PBEsol run on tetragonal BeCdGe2As4 (space group I-4), uniaxially strained by -2% along [001] finished: volume per atom = 22.0 Å^3/atom